Formula & Symmetry & Case & Method & Remark & Result \\
\hline
Pd7WAl16 & P4/mmm & dopants on mutually distant sites & vdW-DF3-opt1 & - & DOS near EF (about ±0.4 eV) 0.408 states/eV per atom \\
SnBiSe & P3m1 & - & DFT (LDA) & doubtful: the gap is so narrow that the bands may be crossed or inverted & calculated minimum direct band gap 0.260 eV \\
Ga2Al4P3Sb3 & P-4m2 & - & DFT-PBEsol & - & calculated largest eigenvalue gap in the neighborhood of the Fermi level 0.375 eV; calculated energy gap between occupied and unoccupied states 0.375 eV \\
Mg3La & P63/mmc & (0001) slab, 7.9-Å-thick slab & DFT-PBEsol & doubtful & DOS near EF (about ±0.2 eV) 0.899 states/eV per atom \\
Rb4Ag2As2SeS7 & P1 & pair arrangement: intermediate & hybrid DFT (HSE06) & - & calculated largest eigenvalue gap in the neighborhood of the Fermi level 2.506 eV; calculated energy gap between occupied and unoccupied states 2.506 eV; E(pair) − E(isolated defects) 0.001 eV \\
ordered Cs0.8K0.2H & R-3m & (11-20) slab, 6.5-Å-thick slab & DFT (r2SCAN) & - & VBM depth below vacuum 3.1 eV \\
La2YLu3O9 & P3m1 & Sr_Lu (site 2 of 3), 1-in-9 replacement & DFT-PBEsol & - & total magnetic moment per cell 1 Bohr magnetons; largest local spin magnetic moment μ_spin 0.157 Bohr magnetons \\
TlSn2Br5 & Fmmm & In_Sn, 1-in-8 replacement & r2SCAN+rVV10 & - & substitution energy 0.5 eV \\
Nb3MoRu & Cmcm & - & optPBE-vdW & - & DOS near EF (about ±0.2 eV) 0.480 states/eV per atom \\
NbIr2Cu & I4/mmm & (1 0 0) slab, 7.9-Å-thick slab & DFT (r2SCAN) & - & average nearest-neighbour interatomic distance 2.630 angstrom; distance between the top and bottom atomic planes of the slab 6.090 angstrom; minimum nearest-neighbour distance 2.615 angstrom \\
ZrNiGe & P4/nmm & (100) surface, 13.3 Å film & HSEsol & doubtful: it includes the strain energy of another functional's geometry & surface formation energy 2.5 J/m2 \\
Rb2OsF2Br4 & C2/m & - & DFT-PBEsol & doubtful & calculated largest eigenvalue gap in the neighborhood of the Fermi level 0.871 eV \\